Simulation summary

At the HSE06-D3(BJ)//r2SCAN+rVV10 level, the reaction In-O-H* + GaMe3 → In-O-GaMe2* + CH4 (next cycle's ligand exchange; following O-H* + InMe3 → O-InMe2* + CH4 and then O-InMe2* + H2O → O-InMe(OH)* + CH4 and then O-InMe(OH)* + H2O → O-In(OH)2* + CH4; the grafted In is bonded to one O and one OH of the surface) on α-cristobalite SiO2(101) with 4.9 single silanols per nm² (1.63 nm² cell) (remark: the saddle covers only a later part of the step; the starting surface has a lower form) shows a calculated band gap of the thin slab at the transition state (surface states included) of 4.78 eV.